YAG (yttrium aluminum garnet) (space group Ia-3d), Ru$_{Y}$ by DFT-HSE06 -> (2+/1+) defect level above the top of the valence band 0.87 eV, (2+/1+) defect level below the bottom of the conduction band 5.43 eV, (1+/0) defect level above the top of the valence band 2.21 eV, (1+/0) defect level below the bottom of the conduction band 4.09 eV, (0/1-) defect level above the top of the valence band 3.75 eV, (0/1-) defect level below the bottom of the conduction band 2.56 eV
Sn$_5$(BF$_4$)F$_9$ (space group P2$_1$/c), V$_{F}$, site 4e at 0.12 0.02 0.5 by r2SCAN+rVV10 with HSE06 band edges (remark: further charges may be stable) -> (1+/0) defect level above the top of the valence band 3.03 eV, (1+/0) defect level below the bottom of the conduction band 1.89 eV, (0/1-) defect level above the top of the valence band 3.06 eV, (0/1-) defect level below the bottom of the conduction band 1.86 eV
B1 magnesium sulphide, O$_{S}$ by DFT-HSE06 -> (2+/0) defect level above the top of the valence band 0.12 eV, (2+/0) defect level below the bottom of the conduction band 3.69 eV
magnesium tin nitride (MgSnN$_2$) (space group I-42d), N$_{Sn}$ by DFT-HSE06 -> (1+/0) defect level above the top of the valence band 2.01 eV, (1+/0) defect level below the bottom of the conduction band 0.16 eV
cuprite (copper(I) oxide), V$_{Cu}$ by DFT-HSE06 (remark: the host may rearrange around v_Cu(0)) -> (0/1-) defect level above the top of the valence band 0.32 eV, (0/1-) defect level below the bottom of the conduction band 1.71 eV
Ag2Zn3F8 (space group C2/m), S on F's site, site 4i at 0.1 0 0.67 by DD-RSH-CAM (remark: further charges may be stable) -> (0/1-) defect level above the top of the valence band 3.50 eV, (0/1-) defect level below the bottom of the conduction band 3.51 eV
Ba$_4$Bi$_2$O (space group I4mm), Gd$_{Ba}$, site 4b at 0 0.5 0.16 by DFT-HSE06 (remark: 4f levels left out) -> (1+/0) defect level above the top of the valence band 1.07 eV, (1+/0) defect level below the bottom of the conduction band 0.00 eV
BiCuPdSe$_3$ (space group P2$_1$2$_1$2$_1$), V$_{Pd}$ by r2SCAN with HSE06 band edges -> (2+/0) defect level above the top of the valence band 0.20 eV, (2+/0) defect level below the bottom of the conduction band 0.81 eV, (0/2-) defect level above the top of the valence band 0.45 eV, (0/2-) defect level below the bottom of the conduction band 0.55 eV